Computed values

With r2SCAN+U and HSE06, we obtain for WO2F (space group C2/c) a static permittivity of 24.0.
Calculations on BaFe2S3 (barium iron sulfide) (space group Pm, no. 6) with r2SCAN and PBEsol+U yield a static permittivity of 17.9.
Calculations on PuCl3 (plutonium chloride) (space group P63/m, no. 176) with r2SCAN and HSE06 yield a static permittivity of 9.6.